At the PET-MAD-S 1.6 (machine-learned potential) level, ordered CuIn0.5Ga0.5Se2 (I-4) shows a Voigt–Reuss–Hill shear modulus of 7.43 GPa, an E_Hill of 20.33 GPa, an energy relative to the composition-weighted average of CuInSe2 and CuGaSe2 in their I-42m forms of -6.016 meV atom⁻¹ and a Poisson's ratio from the Hill-averaged bulk and shear moduli of 0.368. At the MACE-MPA-0 (machine-learned potential) level, Sc2CoRh3Sn2 (Fmmm) shows a Voigt–Reuss–Hill shear modulus of 51.26 GPa, an E_Hill of 136.8 GPa, a maximum zone-centre vibrational frequency of the computational cell of 222.1 cm^-1, an energy relative to the composition-weighted average of ScCo2Sn and ScRh2Sn in their P4/mmm forms of 13.13 meV atom⁻¹, a Poisson's ratio from the Hill-averaged bulk and shear moduli of 0.335 and a polycrystalline P-wave velocity of 4.835 km/s. According to PET-MAD-S 1.6+D3(BJ) (machine-learned potential), MgSnBi2 (I-42d) has a Voigt–Reuss–Hill shear modulus of 12.78 GPa, an E_Hill of 34.21 GPa, an elastic stiffness coefficient c11 of 44.61 GPa, an elastic stiffness coefficient c12 of 30.96 GPa, an elastic stiffness coefficient c13 of 29.53 GPa and an elastic stiffness coefficient c33 of 47.72 GPa. According to DFT-PBEsol, Ba2Rh (P-3m1) has a Voigt–Reuss–Hill shear modulus of 6.02 GPa, an E_Hill of 15.62 GPa, an elastic stiffness coefficient c11 of 31.40 GPa, an elastic stiffness coefficient c12 of 12.73 GPa, an elastic stiffness coefficient c13 of 7.66 GPa and an elastic stiffness coefficient c33 of 12.00 GPa. At the PET-OMAD-S (machine-learned potential) level, Zr2TiAu (P4/mmm) shows a Voigt–Reuss–Hill shear modulus of 38.18 GPa, an E_Hill of 102.7 GPa, an elastic stiffness coefficient c11 of 158.7 GPa, an elastic stiffness coefficient c12 of 68.93 GPa, an elastic stiffness coefficient c13 of 99.78 GPa and an elastic stiffness coefficient c33 of 145.8 GPa. According to DFT-HSE06, ordered Mg0.5Cd0.5S (P-4m2) has a Voigt–Reuss–Hill shear modulus of 19.79 GPa, an E_Hill of 53.43 GPa, an energy relative to the composition-weighted average of CdS and MgS in their F-43m forms of 0.382 meV atom⁻¹, a Poisson's ratio from the Hill-averaged bulk and shear moduli of 0.350, a polycrystalline P-wave velocity of 4.969 km/s and a vt (polycrystal) of 2.389 km/s. At the EAM (force field) level, PdNi4 (I4/m) shows a Voigt–Reuss–Hill shear modulus of 64.05 GPa, an E_Hill of 170.0 GPa, an elastic stiffness coefficient c11 of 233.4 GPa, an elastic stiffness coefficient c12 of 117.0 GPa, an elastic stiffness coefficient c13 of 142.2 GPa and an elastic stiffness coefficient c33 of 209.4 GPa. According to PET-MAD-S 1.6+D3(BJ) (machine-learned potential), MgAg2SiTe4 (I-42m) has a Voigt–Reuss–Hill shear modulus of 13.77 GPa, an E_Hill of 37.61 GPa, an elastic stiffness coefficient c11 of 56.45 GPa, an elastic stiffness coefficient c12 of 41.33 GPa, an elastic stiffness coefficient c13 of 41.16 GPa and an elastic stiffness coefficient c33 of 58.20 GPa. At the MACE-MPA-0+D3(BJ) (machine-learned potential) level, Ca3SiS (Imma) shows a Voigt–Reuss–Hill shear modulus of 17.54 GPa, an E_Hill of 45.85 GPa, a Poisson's ratio from the Hill-averaged bulk and shear moduli of 0.307, a polycrystalline P-wave velocity of 5.334 km/s, a vt (polycrystal) of 2.816 km/s and a Debye temperature (elastic) of 312.1 K. According to r2SCAN+rVV10, Fe3As (Pm-3m) (remark: doubtful) has a Voigt–Reuss–Hill shear modulus of 68.88 GPa, an E_Hill of 180.9 GPa, an elastic stiffness coefficient c11 of 217.6 GPa, an elastic stiffness coefficient c12 of 132.8 GPa, an elastic stiffness coefficient c44 of 95.41 GPa and a mL (most magnetic element) of 0.041 μ_B. At the MACE-MPA-0 (machine-learned potential) level, ordered MgZr0.75Ti0.25O3 (P-1) shows a Voigt–Reuss–Hill shear modulus of 82.23 GPa, an E_Hill of 211.6 GPa, a maximum zone-centre vibrational frequency of the computational cell of 725.7 cm^-1, a Poisson's ratio from the Hill-averaged bulk and shear moduli of 0.287, a polycrystalline P-wave velocity of 7.876 km/s and a vt (polycrystal) of 4.305 km/s. At the PET-OMat-S (machine-learned potential) level, Ba2TiSe4 (I4/mmm) shows a Voigt–Reuss–Hill shear modulus of 21.48 GPa, an E_Hill of 55.81 GPa, an elastic stiffness coefficient c11 of 82.19 GPa, an elastic stiffness coefficient c12 of 27.11 GPa, an elastic stiffness coefficient c13 of 28.63 GPa and an elastic stiffness coefficient c33 of 83.61 GPa. At the MACE-MPA-0 (machine-learned potential) level, ScRh2Sn (P4/mmm) shows a Voigt–Reuss–Hill shear modulus of 53.46 GPa, an E_Hill of 143.3 GPa, an elastic stiffness coefficient c11 of 207.9 GPa, an elastic stiffness coefficient c12 of 109.9 GPa, an elastic stiffness coefficient c13 of 128.5 GPa and an elastic stiffness coefficient c33 of 195.6 GPa. At the MACE-MPA-0 (machine-learned potential) level, MgZn2HgSeTe3 (Pm) shows a Voigt–Reuss–Hill shear modulus of 16.78 GPa, an E_Hill of 44.27 GPa, a maximum zone-centre vibrational frequency of the computational cell of 249.4 cm^-1, an energy relative to the composition-weighted average of MgZn3SeTe3 and MgHg3SeTe3 in their Pmm2 forms of 4.881 meV atom⁻¹, a Poisson's ratio from the Hill-averaged bulk and shear moduli of 0.319 and a polycrystalline P-wave velocity of 3.395 km/s. According to PET-MAD-S 1.6 (machine-learned potential), LaPtSiGe (Amm2) has a Voigt–Reuss–Hill shear modulus of 43.65 GPa, an E_Hill of 113.3 GPa, a maximum zone-centre vibrational frequency of the computational cell of 326.9 cm^-1, an energy relative to the composition-weighted average of LaPtGe2 and LaPtSi2 in their Cmcm forms of 7.424 meV atom⁻¹, a Poisson's ratio from the Hill-averaged bulk and shear moduli of 0.298 and a polycrystalline P-wave velocity of 4.143 km/s. According to EAM (force field), WMo8 (I4/mmm) has a Voigt–Reuss–Hill shear modulus of 126.9 GPa, an E_Hill of 329.9 GPa, an elastic stiffness coefficient c11 of 464.1 GPa, an elastic stiffness coefficient c12 of 179.7 GPa, an elastic stiffness coefficient c13 of 179.7 GPa and an elastic stiffness coefficient c33 of 464.1 GPa.